* HfVSe4 (No. 123): PBE+rVV10L (remark: doubtful) density of states within about 0.2 eV of the Fermi level 0.347 states/eV per atom, spin polarisation near the Fermi level 44.60 %